Simulation summary

According to PET-OMat-S (machine-learned potential), YCoPb5 in P4/mmm, tetragonal has a lowest ω_opt(Γ) (< 0 if imaginary) of 16.18 1/cm.
At the MACE-MPA-0+D3(BJ) (machine-learned potential) level, a freestanding sheet of Sc2Se2Te shows a lowest ω_opt(Γ) (< 0 if imaginary) of 59.75 1/cm.
According to PBEsol, MoSn2 in P6222, hexagonal (+1.6% biaxial strain in the (0001) plane, other dimensions held) has a lowest ω_opt(Γ) (< 0 if imaginary) of 81.48 1/cm.
At the PBE+D3(BJ) level, HfPtS4 in P2/m shows a lowest ω_opt(Γ) (< 0 if imaginary) of -83.47 1/cm.
According to PET-OMAD-S (machine-learned potential), ordered Si0.5Ge0.5 in Pmma, orthorhombic (-3% biaxial strain in the (100) plane, other dimensions held) has a lowest ω_opt(Γ) (< 0 if imaginary) of 77.04 1/cm.
According to EAM (force field), Fe5Co2PdNi2 in P4/mmm, tetragonal (remark: doubtful: it relaxed to a cell whose proportions differ from the given one's by over 8%) has a lowest ω_opt(Γ) (< 0 if imaginary) of 79.44 1/cm.
According to r2SCAN, wurtzite indium monophosphide (+4.5% uniaxial strain along [0001]) has a lowest ω_opt(Γ) (< 0 if imaginary) of 57.80 1/cm.
At the MACE-MPA-0 (machine-learned potential) level, La2LuAlO6 in P4/mmm, tetragonal shows a lowest ω_opt(Γ) (< 0 if imaginary) of -204.4 1/cm.
At the PBEsol level, tetragonal BaO2 in I4/mmm (+1.6% biaxial strain in the (100) plane, other dimensions held) shows a lowest ω_opt(Γ) (< 0 if imaginary) of 135.4 1/cm, an ε_∞ (isotropic average) of 3.622 and a mean long-wavelength refractive index of 1.903. As measured, unstrained BaO2 (I4/mmm) has a refractive index of 1.85 (at 589 nm, greatest principal value).
At the SevenNet-0 (machine-learned potential) level, CaAl2ZrO6 in R32 shows a lowest ω_opt(Γ) (< 0 if imaginary) of -201.1 1/cm.
At the SevenNet-l3i5 (machine-learned potential) level, Mg2Bi in P-6m2, hexagonal (remark: doubtful: it relaxed to a cell whose proportions differ from the given one's by over 8%) shows a lowest ω_opt(Γ) (< 0 if imaginary) of -49.71 1/cm.
At the PET-MAD-S 1.6 (machine-learned potential) level, LiNbP2 in R-3m, rhombohedral shows a lowest ω_opt(Γ) (< 0 if imaginary) of 145.1 1/cm.
According to rigid-ion Morse (force field), Ti2GeO6 in C222, orthorhombic has a lowest ω_opt(Γ) (< 0 if imaginary) of 13.18 1/cm.
According to PET-MAD-S 1.6 (machine-learned potential), marcasite-type RuTe2 in Pnnm has a lowest ω_opt(Γ) (< 0 if imaginary) of 104.6 1/cm.
According to PET-MAD-S 1.6+D3(BJ) (machine-learned potential), ZrPtSi in F-43m (-1% biaxial strain in the (001) plane) has a lowest ω_opt(Γ) (< 0 if imaginary) of 224.9 1/cm.
According to PBE+rVV10L, cubic dimagnesium germanide has a lowest ω_opt(Γ) (< 0 if imaginary) of 211.9 1/cm.
According to PET-OMat-S (machine-learned potential), CoPt2NiGe4 in Pm, monoclinic has a lowest ω_opt(Γ) (< 0 if imaginary) of 70.53 1/cm.
According to PBEsol, fluorite-type nickel disilicide (-2% uniaxial strain along [001]) has a lowest ω_opt(Γ) (< 0 if imaginary) of 310.0 1/cm.
At the MACE-MPA-0 (machine-learned potential) level, nickel monophosphide in P63/mmc, hexagonal shows a lowest ω_opt(Γ) (< 0 if imaginary) of 36.88 1/cm.
At the PET-OMat-S+D3(BJ) (machine-learned potential) level, In8Te3Se3S2 in P3m1, trigonal shows a lowest ω_opt(Γ) (< 0 if imaginary) of 11.36 1/cm.
According to PBE, Ge7C in P-43m, cubic has a lowest ω_opt(Γ) (< 0 if imaginary) of 81.88 1/cm.
According to PET-OMat-S (machine-learned potential), NbSi5C6 in P3m1, trigonal has a lowest ω_opt(Γ) (< 0 if imaginary) of 57.47 1/cm.
At the Tersoff (force field) level, ordered Ge0.125Si0.875 in Pmm2, orthorhombic (+3% shear strain between [100] and [010]) shows a lowest ω_opt(Γ) (< 0 if imaginary) of 136.5 1/cm.
At the Stillinger-Weber (force field) level, ordered CdS0.5Se0.5 in Pmn21, orthorhombic shows a lowest ω_opt(Γ) (< 0 if imaginary) of 81.37 1/cm.